Computed values

At the RPBE//rev-vdW-DF2 level, the reaction Al(iPr-amd)Cl* → AlCl* + iPr-amd* on Al/Ni-terminated NiAl(110) (iPr-amd: N,N'-diisopropylacetamidinate) (remark: the saddle has no imaginary mode on a rigid slab; DFT didn't follow the whole path) shows a barrier height from the adsorbed reactant to the transition state of 1.71 eV.

At the RPBE//rev-vdW-DF2 level, the reaction N2* → 2 N* on Rh(111) precovered with 6.0 N per nm² (1.01 nm² cell) (remark: the layer has a lower arrangement that the search missed) shows a barrier height from the adsorbed reactant to the transition state of 3.36 eV, a transition-state energy referenced to the vapor-phase reactant of 3.28 eV and a TS energy shift, covered minus clean surface, gas-referenced of 0.90 eV.

At the RPBE//rev-vdW-DF2 level, HF* + * → F* + H* on Ir(111), with * a surface site shows a barrier height from the adsorbed reactant to the transition state of 0.77 eV and a transition-state energy referenced to the vapor-phase reactant of 0.74 eV.

According to RPBE//rev-vdW-DF2, the reaction CHCCHC* → CCHCC* + H* on Ru(10-15) has a barrier height from the adsorbed reactant to the transition state of 0.80 eV.

According to rev-vdW-DF2, the elementary step AlH$_3$* + * → AlH$_2$* + H* on Mo(110) (remark: this method missed its lab check) has a barrier height from the adsorbed reactant to the transition state of 0.29 eV and a transition-state energy referenced to the vapor-phase reactant of -2.90 eV.

According to r2SCAN+rVV10//rev-vdW-DF2, the reaction SiF* → F* + Si* on Si-terminated MnP-type RhSi(011) (axes b < a < c) (remark: the same calculation in rev-vdW-DF2 missed its lab check) has a barrier height from the adsorbed reactant to the transition state of 0.78 eV.

According to r2SCAN+rVV10//rev-vdW-DF2, the reaction CH3CHC* → CH2CHC* + H* on N/Ti-terminated TiN(100) (remark: the same calculation in rev-vdW-DF2 missed its lab check) has a barrier height from the adsorbed reactant to the transition state of 1.18 eV.

At the r2SCAN+rVV10//rev-vdW-DF2 level, Ti(CH$_3$CH(CH$_2$)CH$_3$)Br$_3$* → TiBr$_3$* + CH$_3$CH(CH$_2$)CH$_3$* on the Al-terminated γ-TiAl(110) surface (remark: the same calculation in rev-vdW-DF2 missed its lab check; the slab's lower magnetic state isn't used) shows a barrier height from the adsorbed reactant to the transition state of 0.44 eV.

According to RPBE//rev-vdW-DF2, the reaction SiH2OC(CH3)(CHC(CH3)(O))* → acac* + SiH2* on Si-terminated IrSi(011) (axes b < a < c) (acac: acetylacetonate) (remark: the saddle is mainly another motion than the bond's breaking) has a barrier height from the adsorbed reactant to the transition state of 1.03 eV.

According to r2SCAN+rVV10//rev-vdW-DF2, the elementary step B2* → 2 B* on NiSi(111) with mixed Ni/Si termination (remark: the same calculation in rev-vdW-DF2 missed its lab check; the saddle has no imaginary mode on a rigid slab; the barrier may be too low, as DFT didn't follow the whole path) has a barrier height from the adsorbed reactant to the transition state of 0.43 eV.

At the rev-vdW-DF2 level, *WBr4 → *WBr3 + *Br on t-WSi2(112) (tetragonal phase, Si-terminated) (remark: this method missed its lab check; the surface itself rearranges; the saddle has no imaginary mode on a rigid slab; the saddle is mainly another motion than the bond's breaking; further bonds break past the saddle) shows a barrier height from the adsorbed reactant to the transition state of 0.04 eV.

According to optB88-vdW//rev-vdW-DF2, Al(C$_2$H$_5$)I$_2$(ads) → AlI$_2$(ads) + C$_2$H$_5$(ads) on Al-terminated theta-CuAl$_2$(001) (remark: the same calculation in rev-vdW-DF2 missed its lab check) has a barrier height from the adsorbed reactant to the transition state of 0.79 eV and a transition-state energy referenced to the vapor-phase reactant of -1.31 eV.

According to optB88-vdW//rev-vdW-DF2, the reaction (Cp)* → cyclo[CCHCHCHCH]* + H* on Si-terminated ZrSi2(021) (axes c < a < b) (remark: the same calculation in rev-vdW-DF2 missed its lab check) has a barrier height from the adsorbed reactant to the transition state of 1.09 eV.

According to RPBE//rev-vdW-DF2, H loss from cyclic CH(SiH$_2$)CHCHCHCH* to cyclic CH(SiH)CHCHCHCH* and adsorbed H on Si-terminated CoSi$_2$(111) (remark: the top lies below the separated reactants or products) has a barrier height from the adsorbed reactant to the transition state of -0.03 eV.

At the rev-vdW-DF2 level, the decomposition of chemisorbed or physisorbed OSiO to surface-bound SiO and O on Al/Rh-terminated RhAl(110) (remark: this method missed its lab check) shows a barrier height from the adsorbed reactant to the transition state of 0.91 eV.

At the r2SCAN+rVV10//rev-vdW-DF2 level, the reaction AlO* → Al* + O* on Al-terminated RuAl(100) (remark: the same calculation in rev-vdW-DF2 missed its lab check) shows a barrier height from the adsorbed reactant to the transition state of 1.42 eV.

According to RPBE//rev-vdW-DF2, the elementary step SiCl$_2$I$_2$* → SiCl$_2$I* + I* over the silicon-terminated (021) facet of C49-phase TiSi$_2$ (axis convention a < c < b) (remark: the reactant is unbound in this method, so this means little) has a barrier height from the adsorbed reactant to the transition state of 0.06 eV.

At the rev-vdW-DF2 level, *AlHCl2 → *AlCl2 + *H over Cu(111) (remark: this method missed its lab check) shows a barrier height from the adsorbed reactant to the transition state of 0.04 eV and a transition-state energy referenced to the vapor-phase reactant of -1.40 eV.

According to rev-vdW-DF2, the decomposition of chemisorbed or physisorbed SiCl$_2$I$_2$ to surface-bound SiCl$_2$I and I on Co/Si-terminated CoSi(100) (remark: this method missed its lab check; an adsorbed state has a lower form, perhaps behind a barrier) has a barrier height from the adsorbed reactant to the transition state of 0.11 eV.

At the rev-vdW-DF2 level, the conversion of the SiI$_3$OC(CH$_3$)(CHC(CH$_3$)(O)) adsorbate to acetylacetonate and SiI$_3$ adspecies at the Si-terminated (011) face of PtSi (Miller indices for a unit cell with b < a < c) (acac: acetylacetonate) (remark: this method missed its lab check; a lower, chelated state may have been missed; only an estimate, as no saddle converged) shows a barrier height from the adsorbed reactant to the transition state of 1.13 eV.

According to rev-vdW-DF2, Ta(CH$_3$)Cl$_2$* → Ta(CH$_3$)Cl* + Cl* on the Al-terminated Al$_3$Ta(110) surface (remark: this method missed its lab check) has a barrier height from the adsorbed reactant to the transition state of 0.51 eV.

At the rev-vdW-DF2 level, the reaction RuH* → Ru* + H* on Ru/Si-terminated CsCl-type RuSi(110) (remark: this method missed its lab check) shows a barrier height from the adsorbed reactant to the transition state of 0.46 eV.

At the optB88-vdW//rev-vdW-DF2 level, the reaction AlH(CH3)2I* → AlH(CH3)I* + CH3* on Al-terminated Al3Ti(110) (remark: the same calculation in rev-vdW-DF2 missed its lab check; a bond is so stretched that an adsorbate may be little more than its pieces; only an estimate, as no saddle converged) shows a barrier height from the adsorbed reactant to the transition state of 0.26 eV.

At the optB88-vdW//rev-vdW-DF2 level, the reaction cyclo[CH2CH2CHCHCH]* → CpH* + H* on Si-terminated Mo3Si(110) (remark: the same calculation in rev-vdW-DF2 missed its lab check) shows a barrier height from the adsorbed reactant to the transition state of 0.94 eV.